DFT results

Crystal & Symmetry & Theory & α$_{c}$ (300 K, MLIP) [ppm/K] \\
\hline
hexagonal TiMgO$_{2}$ & P6$_{3}$/mmc & a learned potential, quasi-harmonic to first order, on a structure that the potential relaxed and DFT didn't & 7.9 \\
CuZr2N3 & R-3m & a learned potential, quasi-harmonic to first order, on a structure that the potential relaxed and DFT didn't & 0.7 \\
tetragonal Hf$_3$Tc$_4$W$_2$Zn & P4/mmm & a learned potential, quasi-harmonic to first order, on a structure that the potential relaxed and DFT didn't & 7.9 \\
tetragonal GaHf$_{2}$Sb$_{3}$ & P$\bar{4}$m2 & a learned potential, quasi-harmonic to first order, on a structure that the potential relaxed and DFT didn't & 7.2 \\
cubic GaCuNiSc & F$\bar{4}$3m & a learned potential, quasi-harmonic to first order, on a structure that the potential relaxed and DFT didn't & 16.0 \\
rhombohedral W$_{4}$HfC$_{5}$ & R$\bar{3}$m & a learned potential, quasi-harmonic to first order, on a structure that the potential relaxed and DFT didn't & 3.3 \\